{"formula": "hydroxylated (-111) surface of monoclinic ZrO2, with 4.5 bridging OH groups per nm²", "case": "reaction [C6H5N]H* + HfCl4 → [C6H5N]HfCl3* + HCl at a full inhibitor layer of aniline (bound by aniline + OH* → C6H6N* + H2O; 2.3 per nm²), less one molecule per cell,, supercell area 1.33 nm², p_gas = 10 Pa", "xc": "transition-state theory on HSE06-D3(BJ)//r2SCAN+rVV10", "remark": "not checked against measurements; a higher saddle may lie on the way; from a constrained structure, not a true saddle; with estimated vibrations", "log10 of the site-normalised net rate (s⁻¹) at 150 °C, parallel reactions not considered": -5.7, "log10 of the site-normalised net rate (s⁻¹) at 250 °C, parallel reactions not considered": -2.1, "log10 of the site-normalised net rate (s⁻¹) at 350 °C, parallel reactions not considered": 0.3}
{"formula": "amorphous Si3N4 with 4.3 NH2 and 4.3 NH per nm²", "case": "reaction [C11H19O2]* + Mo(CO)6 → [C11H19O2]Mo(CO)5* + CO at a full inhibitor layer of 2,2,6,6-tetramethyl-3,5-heptanedione (enol) (bound by Hthd + NH2* → C11H19O2* + NH3; 1.7 per nm²), less one molecule per cell,, 1.16 nm² cell, gas at 10 Pa", "xc": "transition-state theory on optB88-vdW//r2SCAN+rVV10", "remark": "not checked against measurements; its edge-sharing tetrahedra may be unusually reactive; one patch of a glass that a learned potential made; the reference layer relaxed to a lower form; the slab has a lower form; with estimated vibrations", "log10 of the site-normalised net rate (s⁻¹) at 150 °C, parallel reactions not considered": -10.2, "log10 of the site-normalised net rate (s⁻¹) at 250 °C, parallel reactions not considered": -8.3, "log10 of the site-normalised net rate (s⁻¹) at 350 °C, parallel reactions not considered": -7.0}
{"formula": "clean TiN(100) surface", "case": "reaction [C2F3O2]* + Ru(tmm)(CO)3 → [C2F3O2]Ru(tmm)(CO)2* + CO (Ru(tmm)(CO)3 = tricarbonyl(trimethylenemethane)ruthenium) at a full inhibitor layer of CF3COOH (bound by CF3COOH → C2O2F3* + ½ H2; 5.6 per nm²), less one molecule per cell,, supercell area 1.78 nm², p_gas = 10 Pa", "xc": "transition-state theory on optB88-vdW//r2SCAN+rVV10", "remark": "not checked against measurements; from a constrained structure, not a true saddle; its electronic state is in doubt; the final products' energy is unknown; with estimated vibrations", "log10 of the site-normalised net rate (s⁻¹) at 150 °C, parallel reactions not considered": -56.6, "log10 of the site-normalised net rate (s⁻¹) at 250 °C, parallel reactions not considered": -46.2, "log10 of the site-normalised net rate (s⁻¹) at 350 °C, parallel reactions not considered": -39.1}
{"formula": "amorphous Si2N2O substrate exposing 1.7 NH2, 3.4 OH and 3.4 NH sites per square nanometer", "case": "reaction O-H* + Ge2H6 → O-GeH2(GeH3)* + H2, supercell area 1.18 nm², p_gas = 10 Pa", "xc": "transition-state theory on ωB97M-V//r2SCAN+rVV10", "remark": "r2SCAN+rVV10 missed its lab check on sticking probabilities; its edge-sharing tetrahedra may be unusually reactive; one patch of a glass that a learned potential made; the slab has a lower form; with estimated vibrations", "log10 of the site-normalised net rate (s⁻¹) at 150 °C, parallel reactions not considered": -17.1, "log10 of the site-normalised net rate (s⁻¹) at 250 °C, parallel reactions not considered": -13.9, "log10 of the site-normalised net rate (s⁻¹) at 350 °C, parallel reactions not considered": -11.8, "log10 of the site-normalised net rate (s⁻¹) at 450 °C, parallel reactions not considered": -10.2}